Task: estimate the GGA-PBEsol result for CaCu5-type lanthanum pentanickel (+3% biaxial strain parallel to (11-20), zero out-of-plane strain).
Answer: mean distance to the nearest neighbour 2.537 Å, shortest distance from Ni to its first shell of neighbours 2.457 Å and longest distance from Ni to its first shell of neighbours 2.513 Å